DFT results

Within HSE06 ΔSCF on r²SCAN+rVV10 geometries, a C atom (bonded to H, 2 C and Mg; one of 2 alike) of intact adsorbed MgCp2 on OH-terminated amorphous Al2O3 (7.2 OH nm⁻²) (at a coverage of 0.90/nm²) (remark: not checked against measurements; one small patch, and a learned potential made the glass; the surface is metastable, as it has a lower form; partly dissociated, with a bond stretched by over 18%; a bond of the surface opens) is found to have a C 1s core-level shift with respect to C bound to H, 2 C and Mg in gas-phase magnesocene of -2.04 eV.

Within PBEsol ΔSCF on r²SCAN geometries, the C(O)-C(Si) complex in alpha-quartz silicon(IV) oxide (space group P3221) (charge 0, atom: C with 1 C at 1.36 Å, 1 O at 1.40 Å and 1 Si at 1.88 Å, part of the defect) (remark: such values missed their lab check) is found to have a C 1s binding energy minus that of carbon substituting for silicon in charge state 0 of -6.54 eV.